Ga2Al3P4As in No. 44 / PET-OMAD-S (machine-learned potential) / volume 20.8 Å³ per atom
NiPtCuAl in Pmmm / SevenNet-l3i5 (machine-learned potential) / volume 13.0 Å³ per atom
Mn2CoGe in No. 216, -1.5% uniaxial strain along [001] / DFT-PBEsol (remark: without LO-TO splitting) / top optical phonon 270 cm⁻¹
MgZnGeSiP4 in I-4 / PBEsol+U / hole mass (harmonic mean over directions) 0.367 m_e / energy of mixing from Zn2GeSiP4 and Mg2GeSiP4 in the I-4 structure 18.12 meV/atom